Sc2InN3 [P-3m1] (+1.2% shear strain between [0001] and [1-100]) was studied in DFT (PBE), where its calculated smallest direct gap equals 1.082 eV.